First-principles data

Crystal; Space group; Case; Functional; Remark; Result
tetragonal ScLaSb; I4/mmm; single silicon impurity atom; r2SCAN+rVV10; it replaces Sb; "heat of solution at saturation 0.26 eV; change of volume -8.7 Å³ per solute atom"
BiInTeS2; P21/m; N on S's site, site 2e at 0.95 0.25 0.12, in the growth that favours it most; r2SCAN+rVV10 with HSE06 band edges; -; formation energy with Fermi level in mid gap 1.99 eV